{"compound": "S2W", "system": "primary knock-on tungsten atom, 2H structure, 6-fold S coordination, 150 atoms per simulation cell, 0 K, r2SCAN+rVV10 lattice, initial velocity ≈3° from [-1010] and 38° from one of the atom's outgoing bond vectors, along a line missing the S 1.9 Å ahead by 1.5 Å", "method": "r2SCAN molecular dynamics", "remark": "may be off, as a trajectory didn't conserve energy well", "greatest kinetic energy of any other atom (after a recoil of 32.6 eV) [eV]": 4.4}
{"compound": "N2OSi2", "system": "primary knock-on silicon atom, sinoite structure with axes ordered c < b < a, struck atom with 3 N and 1 O neighbours, 200-atom supercell at 0 K, kicked along [-1 0.3 -0.33], 23° from pointing at a bonded neighbour, on a path that misses the O atom 1.5 Å ahead by 0.6 Å", "method": "r2SCAN molecular dynamics", "greatest kinetic energy of any other atom (after a recoil of 11.9 eV) [eV]": 4.3, "greatest kinetic energy of any other atom (after a recoil of 17.2 eV) [eV]": 6.6, "greatest kinetic energy of any other atom (after a recoil of 20.6 eV) [eV]": 7.9, "greatest kinetic energy of any other atom (after a recoil of 24.8 eV) [eV]": 9.8, "greatest kinetic energy of any other atom (after a recoil of 29.7 eV) [eV]": 11.8, "greatest kinetic energy of any other atom (after a recoil of 32.6 eV) [eV]": 13.1}